[LDA on r2SCAN+rVV10 geometries] isolated slab with 6 metal-atom layers built from bulk ferroelectric Pca21 ZrO2 in the (100) orientation, polar axis c, 1×2 cell, bare, doped with 1 Be for Zr and 1 O vacancy per 51 Å² cell, dopants in the middle layers (remark: not checked against measurements; the doped film is only metastable; includes a rearrangement of a face): incorporation energy per Be dopant from wurtzite BeO, with monoclinic ZrO2 as by-product = 2.290 eV per Be, abs. change in face-to-face E_vac offset (doped vs. undoped) = 0.19 eV
[CCSD(T)//ωB97X-D3(BJ)] gas-phase ligand exchange between ScBr3 and GeH4 to form ScHBr2 and GeH3Br (remark: not checked against measurements): 298 K reaction enthalpy = 156.5 kJ mol⁻¹
[r2SCAN+rVV10] a shorted capacitor of polar (Pca21) Hf0.5Zr0.5O2 (111) between Ir(111) electrodes, 6 cation planes thick, ordered alloy, fcc Ir strained to fit the film, abrupt single-domain model, polarization counted from cubic fluorite, with 1 O added for each outermost cation at its top interface (remark: not checked against measurements; such voltages were far off in lab checks, mostly with the wrong sign): (φ_n^top − φ_n^bottom)/e at zero displacement field = 0.95 V
[rev-vdW-DF2] the reaction Ir(CH2CHCHCH2)(Cp)* → Ir(CH2CHCHCH2)* + (Cp)* on Ir(211) precovered with 1.6 (Cp) per nm², 1.82 nm² cell (remark: this method missed its lab check on clean surfaces' barriers; the barrier may be too high, as the path starts above the reactants' lowest state; the clean surface was searched harder than the layer; DFT didn't follow the whole path; the clean surface's value is doubtful; it binds differently on the clean surface): change in apparent activation energy relative to the clean surface, both measured from the gas phase = 2.16 eV
[ωB97M-V/C-PCM//B3LYP-D4] Mo-O bond cleavage of cluster MoO2(OH)-OMoO2OH (modelling MoO3) by aqueous oxalic acid, 3 further explicit waters, etchant at 1 mol/L, a path on which the metal first binds the new group (remark: this method missed its lab check; no saddle was found, so a constrained structure stands in for it; includes the metal's uptake of water; the metal may hold too few waters; forms with a further bridge, which can be much lower, were left out): ΔG of TS2 vs. separated reactants (Mo–O formation, 25 °C) = -2.2 kJ mol⁻¹
[ωB97M-V/SMD//B3LYP-D4] the aqueous cleavage of the Si-O bond of Si(CH3)(OH)2-OSi(OH)3 (a cluster model of a low-k organosilicate) by HF with HCl, 3 further explicit waters, etchant at 1 mol/L, its parts already together, associative path (remark: this method missed its lab check; the change with temperature is unreliable): largest free energy barrier at 80 °C measured from the reactants or any preceding minimum = 53.9 kJ mol⁻¹, log10 of the reaction rate per bond in 1/s from the Eyring equation at 80 °C with the preassociated etchant complex at 1 M = 4.9
[PBE0-D3(BJ) on r2SCAN+rVV10 geometries] H-free amorphous silicon oxycarbide with 9 at.% C (Si42C10O64 model), reaction Si-C + CH3OH → Si-OCH3 + H-C of one molecule with one Si-C bond, at one 1.94 Å bond picked for a low transition state, with the attacked Si bonded to 3 O and 1 C, and the leaving C to 4 Si at angles of 106°, 110° and 114° to the bond (remark: the glass is a bond-switching model): calculated band gap at Γ of the host cell before the molecule is added = 7.16 eV, calculated supercell band gap at Γ with the unreacted molecule nearby = 7.29 eV, calculated HOMO–LUMO gap of the transition-state cell at Γ = 5.83 eV, calculated zone-centre energy gap of the cell at the product geometry = 7.36 eV
[r2SCAN+rVV10//rev-vdW-DF2] dissociation of adsorbed SiH2I2 into adsorbed SiHI2 and H on the Si-terminated C54-TiSi2(111) surface precovered with 4.4 CH3CH(CH3)O/nm², 1.36 nm² cell (remark: the same calculation in rev-vdW-DF2 missed its lab check on clean surfaces' barriers; the surface itself rearranges; the layer rearranges into a lower form than its reference; an adsorbed state may be short-lived; the layer has a lower arrangement that the search missed; counts from the reactant's rearranged layer; the top may be too high, as its layer is in a higher form than the reactant's; the search may have missed a lower arrangement of the layer): forward activation barrier from the adsorbed reactant = 2.28 eV
[transition-state theory on r2SCAN+rVV10] sodium adatom on tantalum (110) (remark: this method missed its lab check on barriers; the prefactor is assumed, and may be tenfold off; only a scale, as the barrier is under 3 kT): hopping rate per path in the easiest direction at 25 °C = 2.3e+12 s⁻¹, hopping rate per path in the easiest direction at 100 °C = 3.6e+12 s⁻¹, hopping rate per path in the easiest direction at 250 °C = 6.3e+12 s⁻¹, hopping rate per path in the easiest direction at 400 °C = 9.1e+12 s⁻¹
[hybrid DFT (HSE06)] sinoite (disilicon dinitride oxide), (N_O–N_O) defect complex, in its lowest form at each charge (remark: the supercell may bias an open shell's anisotropy; not checked against measurements): strain derivative of the defect formation energy, dE_f/dε, for biaxial tension in the (001) plane, q = +1, E_F at the VBM = -124 meV/%, strain sensitivity of the charged-state formation energy at the VBM, q = +1, uniaxial tensile stress along [100], signed per unit tensile strain = 23 meV/%
[PBEsol on r2SCAN geometries] V2AlC (vanadium aluminum carbide) (P63/mmc), vacancy-mediated gallium diffusion, on Al's site, paired with a vacancy of Al (remark: not checked against measurements): binding energy of the solute–vacancy pair (positive values mean binding) = 0.06 eV
[rev-vdW-DF2] conversion of adsorbed HCHO to adsorbed HCO plus adsorbed hydrogen on Ru(0001) covered beforehand by 1.3 DMBD per nm², 1.59 nm² cell, dmbd: 2,3-dimethylbutadiene (remark: this method missed its lab check on clean surfaces' barriers; an adsorbed state may be short-lived): reverse activation barrier from the separately adsorbed products = 0.46 eV
[DFT (r2SCAN)] defect complex of C_O and F near the interface of amorphous SiO2 on amorphous InGaZnO4, 4.0 Å into the amorphous InGaZnO4 from interface 1 (remark: one site in one model; includes a wider rearrangement of the stack; an unsure charge correction; not checked against measurements): defect passivation energy, F2 molecule reference, mid-gap Fermi level of amorphous InGaZnO4 (negative = energy released) = -3.32 eV, ΔE of the reaction defect + HF → passivated defect + 1/2 H2 at E_F = midgap of amorphous InGaZnO4 (ΔE < 0 exothermic) = -0.51 eV
[DFT (r2SCAN)] wurtzite GaN (P63mc), Si on Ga's site next to a vacancy of Ga, charge 0, C1 symmetry, local vibrational mode: the 2nd highest of 7, mostly of atoms other than the defect's Si (remark: the ground state's spin is unsure; may lie within the host's longitudinal optical band): Δω_harm (²⁸Si→³⁰Si at defect Si) = -2.0 cm-1, harmonic wavenumber shift Δν for ¹⁵N-for-¹⁴N substitution at one nitrogen atom 1.80 Å from the defect's silicon = -5.8 cm-1
[DFT (r2SCAN)] C (carbon) (Fd-3m), (111) cleavage through a layer of interstitial H, 36.48 H per nm² or 2 per primitive cell of the plane, neutral cell, cut between atomic planes 1.54 Å apart (remark: not checked against measurements; the guests by themselves already part the crystal): E_seg per H atom (bulk → relaxed cleavage surface, negative values weaken cohesion) = -1.69 eV, relative change in relaxed work of separation with respect to the pure crystal = -99.7 %, relaxed work of separation W_sep (both surfaces combined) = 0.031 J/m^2
[RPBE] Mo occupying a Si site at the coincidence-site-lattice Σ5 (310)[001] symmetric tilt boundary in fluorite CoSi2, one solute atom per 0.89 nm² (remark: not checked against measurements; the solute relaxes over 1 Å off that site): min E_seg vs. substitutional solute in bulk CoSi2 (E_seg < 0: segregation favored) = -0.75 eV
[optB88-vdW on rev-vdW-DF2 geometries] adsorbate-free Pt(111) surface, ordered monolayer of the thiol C10H5F17S (R-SH → RS* + ½ H2, R = 1H,1H,2H,2H-perfluorodecyl), 2.5 molecules per nm², 1 per cell (remark: not checked against measurements): grafting energy per molecule from the vapour onto the ungrafted surface (favourable when negative) = -2.73 eV
[rev-vdW-DF2] Pt substituting for one Ni atom at a depth of 3.3 Å in Ni/Si-terminated NiSi(010), axes b < a < c (remark: this method missed its lab check on pure metals): substitution energy ΔE_sub (Pt source: solid Pt, Ni sink: bulk ferromagnetic Ni) = -0.18 eV, seg. energy (ref. like site at depth 5.0 Å, negative favors this site) = -0.01 eV
[LAK on r2SCAN geometries] underdense amorphous InGaZnO4 of density 5.53 g/cm³, Ga atom (bonded to 4 O; 3.36 Å from the defect) at an O vacancy (charge 0; the missing O was bonded to 2 In and 2 Ga; nearest metals Ga at 1.8 Å, In at 1.9 Å, Ga at 2.4 Å, In at 2.6 Å and Ga at 3.4 Å) (remark: such values missed their lab check; a learned potential made the glass): nuclear quadrupole coupling constant C_Q of ⁷¹Ga = -19.1 MHz
[hybrid DFT (HSE06)] wurtzite AlN (P63mc), Be on Al's site next to a vacancy of N, charge +1, spin 1/2, about Cs symmetry, nucleus: Al with 4 N at 1.88 to 1.91 Å, 3.0 Å from the atom with the most spin, mean of 2 alike (remark: the isotropic part lacks core polarization): a_iso(²⁷Al) = 10.1 MHz, axial part b of the aluminum-27 hyperfine interaction (A∥ = A_iso + 2b) = 0.84 MHz
[r2SCAN ΔSCF on r2SCAN+rVV10 geometries] α-cristobalite SiO2(101) with 4.9 single silanols per nm², O atom (in C5H15N2O3Sn; bonded to C and O) of the adsorbed product of the step O-SnMe(NMe2)2* + O3 → O-Sn(NMe2)2(OOOMe)* (earlier: SnMe(NMe2)3 binds at O-H and loses NMe2 as HNMe2), coverage 0.61 per nm² (remark: its lab check passed, but had no case like this; the product may have lower forms): binding energy E_b of the oxygen 1s level with respect to the vacuum level of the surface without adsorbates (calibrated to one measured line) = 539.68 eV, O 1s binding energy shift relative to the substrate peak = 1.71 eV, initial-state term of ΔE_B(O 1s) relative to the substrate line = 2.25 eV, final-state (screening) contribution to the O 1s binding energy shift from the substrate line = -0.54 eV
[hybrid DFT (HSE06)] Si dangling bond back-bonded to two Si and one O near the HfO2/Si(001) interface, 0.6 Å into the Si from interface 2, the lower (001) face of Si against HfO2, total charge 0, reaction: Si-H → bare Si + H on a nearby anion (remark: one path at one site in one model; this method missed its lab check): forward energy barrier = 1.57 eV, reverse activation energy = 0.21 eV, reaction energy (negative = exothermic) = 1.36 eV
[DFT (r2SCAN)] interfacial Ge at coincident Ru(0001)/3C-SiC(111) (Si-terminated), most stable site, one solute atom per 0.76 nm², matched at 4:3 surface cells, rotated by 30°, SiC strained by 1.4% and 1.4% (remark: an idealized interface, with no sites tried inside the SiC): d_min(Ge-Ru) at the Ge solute = 2.57 Å, d_min(Ge-C) at the Ge solute = 2.99 Å, d_min(Ge-Si) at the Ge solute = 3.05 Å, Ge solute charge from Bader analysis = 0.23 e, Hirshfeld magnetic moment of the germanium solute = 0.00 Bohr magnetons, Voronoi volume of the Ge solute = 14.5 Å³
[DFT (r2SCAN)] interstitial Ni in amorphous TiO2, charge +2, Fermi level at mid-gap, mean over cells' lowest sites (remark: not checked against measurements; a learned potential made the glass): solution energy referenced to bulk Ni = -1.71 eV, insertion energy relative to an isolated Ni atom = -6.30 eV
[PBEsol on HSE06 geometries] monoclinic zirconia (P21/c), (Sc_Zr–C_O) defect complex, charge +1, spin 1, on the O site with 3 Zr at a mean 2.09 Å, about C1 symmetry, nucleus: Zr with 6 O at 2.10 to 2.23 Å and 1 C at 2.37 Å, 2.37 Å from the atom with the most spin (remark: the isotropic part lacks core polarization): ⁹¹Zr dipolar hyperfine term T (A∥ = a_iso + 2T) = -6.02 MHz
[r2SCAN+rVV10] O vacancy near the a-HfO2/monolayer-WS2 interface, 3.2 Å into the amorphous HfO2 from interface 1, total charge 0, reaction: among the atoms of the O vacancy + H2, a step that breaks Hf-H and forms Hf-H (remark: one path at one site in one model; the start was held apart, and is no minimum; not checked against measurements): reaction energy (negative = exothermic) = -1.38 eV
[HSE06 ΔSCF on r2SCAN+rVV10 geometries] a-Ta2O5 (4.7 OH/nm²), Ti atom (in C6H15O3Ti; bonded to 3 O, and to 3 O of the surface) of the adsorbed product of the step O-Ti(OiPr)3* + H2O → O-Ti(OH)(OiPr)2* + iPrOH (earlier: Ti(OiPr)4 binds at O-H and loses OiPr as iPrOH), coverage 0.79 per nm² (remark: its lab check passed, but had no case like this; one small patch, and a learned potential made the glass; the surface is metastable, as it has a lower form; its calibration, in a metal, may not carry over; the product may have lower forms; less sure for a transition metal in a compound): binding energy E_b of the titanium 2p3/2 level with respect to the vacuum level of the surface without adsorbates (calibrated to one measured line) = 462.43 eV
[r2SCAN+rVV10] polar Pca2₁ phase of HfO2 with 6.25 cat.% Er and compensating vacancies on 1.56% of O sites, (001) film at -2% biaxial strain, one quasi-random Hf30Er2O63 cell: mean net Bader charge of O = -1.36 e
[DFT (r2SCAN)] Σ9 (114) twin boundary in B20 CoSi (remark: not checked against measurements; r2SCAN probably overstates its magnetism): work of separation into two free surfaces = 3.07 J/m^2
[DFT (r2SCAN)] amorphous InZnO_x (In/Zn = 2/1), In atom (bonded to 6 O at 2.13 to 2.35 Å) (the higher in coupling of 2 such), defect-free, quenched sample 3 (remark: such values missed their lab check, which had only other elements; a learned potential made the glass): nuclear quadrupole interaction constant C_Q(¹¹⁵In) = -81 MHz, asymmetry parameter η of the electric field gradient tensor = 0.86
[ωB97X-D3(BJ)] product complex of the gas-phase ligand exchange Ti(N(CH3)2)4 + AlI3 → Ti(N(CH3)2)3I + Al(N(CH3)2)I2, singlet: r_Al–N (bond formed during the reaction) = 1.89 Å, Mayer bond order of the Al–N bond formed in the reaction = 0.75
[ωB97M-V//ωB97X-D3(BJ)] gas-phase dissociative electron attachment e⁻ + Te(NEt2)(OH) → Te(NEt2)⁻ + OH (remark: not checked against measurements): thermodynamic energy threshold E_thr at 0 K = 1.05 eV